crystal	case	functional	remark	result
OH-terminated amorphous Al₂O₃ (7.2 OH nm⁻²)	surface O atom (bonded to 3 Al; accepting an H bond from O; 2.9 Å below the adsorbate-free surface's top heavy atom) beside reacted CF3COOH (split into C2F3O2 (on Al) and H (on O)), adsorbate coverage of 0.90 per nm²	HSE06 ΔSCF on r2SCAN+rVV10 geometries	its lab check passed, but had no case like this; one small patch, and a learned potential made the glass; the surface is metastable, as it has a lower form; other products may be lower	O 1s XPS binding energy referred to the vacuum level of the surface before adsorption and calibrated to a single measured peak 536.24 eV; O 1s BE shift from the substrate signal 0.25 eV
bare Ru(0001) surface	reaction HfCp2Cl2 → Hf(C5H5)2Cl* + Cl* (HfCp2Cl2 = dichlorobis(cyclopentadienyl)hafnium) at a full inhibitor layer of butanethiol (bound by BuSH → C4H9S* + ½ H2; 5.7 per nm²), less one molecule per cell,, slab cell with a surface area of 1.57 nm²	r2SCAN+rVV10	its electronic state is in doubt	Bader charge of the reacting Ru atom at the transition state 0.13 e; Bader charge of the reacting Hf atom at the transition state 1.98 e; Bader charge of the reacting Cl atom at the transition state -0.63 e
the gas-phase dissociative electron attachment e⁻ + GaCl2(OPh) → GaCl2⁻ + OPh	-	ωB97M-V//ωB97X-D3(BJ)	not checked against measurements	minimum energy thermochemically required for the reaction at 0 K -0.24 eV
amorphous-phase Ru₆₅P₃₅	from a melt-quench simulation	DFT-PBEsol	a learned potential made the glass	typical nearest-neighbour P–P separation 3.00 Å; typical P–Ru distance (closest Ru to each P) 2.27 Å; typical nearest-neighbour Ru–Ru separation 2.66 Å
clean TiN(100) vs. a-SiO₂ with 4.1 OH/nm²	initial uptake of bis(cyclopentadienyl)ruthenium after the inhibitor trimethoxy(propyl)silane (100 Pa; a full layer wherever it stays), at 10 Pa precursor	transition-state theory on optB88-vdW//r2SCAN+rVV10 (no better than guessing on published processes)	r2SCAN+rVV10 missed its lab check on sticking probabilities; first steps on ideal surfaces, not a film's selectivity; one patch of a glass that a learned potential made; the limits are for a further step that takes 1 s or no time; the slab has a lower form; this approach missed its lab check on selectivity; uptake on TiN(100) may be too high	lower limit of the base-10 logarithm of the rate of uptake on TiN(100) relative to that on SiO₂ at 250 °C 39.3; lower limit of the base-10 logarithm of the rate of uptake on TiN(100) relative to that on SiO₂ at 350 °C 33.2; log10(r_TiN(100)/r_SiO₂) upper bound (250 °C) 42.9; log10(r_TiN(100)/r_SiO₂) upper bound (350 °C) 36.2
gas-phase reaction SeMeCl → SeCl + Me	-	r2SCAN-D4//PBE0-D3(BJ)	-	bond strength as the dissociation enthalpy at T = 298 K 239.7 kJ mol⁻¹
gaseous VCl	name: vanadium monochloride	binary-encounter-Bethe (BEB) theory on Hartree-Fock orbitals with an ωB97M-V threshold	not checked against measurements; its ionization threshold is unsure; Hartree-Fock's electronic state may differ from DFT's	ionization rate constant K_iz for Maxwellian electrons at T_e = 2 eV 6.5e-16 m³/s; ionization rate constant K_iz for Maxwellian electrons at T_e = 3 eV 3.6e-15 m³/s; ionization rate constant K_iz for Maxwellian electrons at T_e = 5 eV 1.7e-14 m³/s; ionization rate constant K_iz for Maxwellian electrons at T_e = 10 eV 6.7e-14 m³/s
appearance of Cl⁺ from gaseous SnCl₂(OH)₂ under electron impact (co-products: SnCl(OH)₂ + 2 e⁻)	-	B2GP-PLYP-D3(BJ)//ωB97X-D3(BJ)	not checked against measurements	minimum energy thermochemically required for the reaction at 0 K 16.49 eV